Calculated properties

Compound & Space group & Functional & Result \\
\hline
NbAgNi$_4$ & F$\bar{4}$3m & optPBE-vdW & min. optical phonon freq. at Γ (imag. as negative) 92.42 cm-1 \\
CaAl$_2$SnO$_6$ & R3 & r2SCAN & min. optical phonon freq. at Γ (imag. as negative) 184.0 cm-1; average high-frequency dielectric constant 3.632; isotropically averaged refractive index n(λ → ∞) 1.906; Δn (n$_e$ − n$_o$) -0.066 \\